DFT results

MoP [P6̄m2], Mn replacing Mo, rich limits from the elemental reference phases or the onset of spontaneous vacancy formation, neglecting secondary compound phases by PBEsol on r2SCAN geometries (remark: not checked against measurements) → Mn impurity formation energy in the Mo-rich limit, referenced to bulk Mn 0.96 eV, Mn impurity formation energy in the P-rich limit, referenced to bulk Mn -0.57 eV
interstitially incorporated Mo in amorphous Ta₃N₅, charge q = +4, E_F − E_VBM = E_g/2, mean of the per-cell minimum-energy sites by DD-PBE0 on r2SCAN geometries (remark: not checked against measurements; a learned potential made the glass) → dissolution energy with respect to a free Mo atom -8.21 eV
interstitially incorporated Ru in amorphous WO₃, charge q = +2, E_F − E_VBM = E_g/2, mean of the per-cell minimum-energy sites by r2SCAN+rVV10 on r2SCAN geometries (remark: not checked against measurements; a learned potential made the glass; the glass settled further in some cells) → insertion energy relative to bulk Ru -0.75 eV, dissolution energy with respect to a free Ru atom -7.42 eV
OsAl [Pm3̄m], Fe replacing Al, rich limits from the elemental reference phases or the onset of spontaneous vacancy formation, neglecting secondary compound phases by DFT-r2SCAN (remark: not checked against measurements) → Fe impurity formation energy in the Os-rich limit, referenced to bulk Fe 0.02 eV, Fe impurity formation energy in the Al-rich limit, referenced to bulk Fe 0.90 eV
Ti₂AlN [P6₃/mmc], O bound to the Al vacancy, oxygen absorbed from gaseous O₂ at a site bordered by 3 Ti, counting the cost of creating the vacancy by moving one Al to its elemental phase by PBEsol on rescaled r2SCAN geometries (remark: not checked against measurements) → heat of solution without zero-point correction -1.09 eV, zero-point-corrected dissolution energy (zero-point term from r²SCAN) -1.06 eV
interstitially incorporated Si in amorphous NbN, initially placed in the largest voids and relaxed, averaged over sites by PBEsol on r2SCAN geometries (remark: not checked against measurements; a learned potential made the glass; the glass settled further at some sites) → insertion energy relative to bulk Si 0.39 eV
TiSi₂O₆ with an amorphous structure, one NH3 molecule, lowest-energy solute site in one amorphous cell, centred 2.16 Å from the nearest atom of the solute-free host, minimum solute–host separation r(N–Ti) = 2.27 Å by PBE0-D3(BJ) on r2SCAN+rVV10 geometries (remark: not checked against measurements; a learned potential made the glass; bonds of the glass change) → solution energy (relative to the free gas, negative if bound) -0.90 eV
Ta₅N₆ [P6₃/mcm], C bound to the N vacancy, C adjacent to 5 Ta and 1 N, E_f(vacancy) included, reference states: C(diamond) for the solute, pure N for the removed atom by RPBE on rescaled r2SCAN geometries (remark: not checked against measurements; the real crystal is probably full of vacancies, unlike this ideal one) → heat of solution without zero-point correction 0.55 eV
MgSiO₃ with an amorphous structure, one H2O molecule, lowest-energy solute site in one amorphous cell, centred 2.4 Å from the nearest atom of the solute-free host, minimum solute–host separation r(H–O) = 1.79 Å by r2SCAN on r2SCAN+rVV10 geometries (remark: not checked against measurements; a learned potential made the glass; for the intact gas, which may also react with the glass) → solution energy (relative to the free gas, negative if bound) -0.68 eV
NiSi [Pnma], Hf on Si's site by DFT-r2SCAN (remark: not checked against measurements) → heat of solution of hafnium (references: bulk Hf and bulk Si) 0.74 eV
IrSi [Pnma], Ga on Si's site by DFT-r2SCAN (remark: not checked against measurements) → heat of solution of gallium (references: bulk Ga and bulk Si) 0.80 eV
Ti3SiC2 [P63/mmc], Ag on Si's site by PBEsol on r2SCAN geometries (remark: not checked against measurements) → heat of solution of silver (references: bulk Ag and bulk Si) 1.76 eV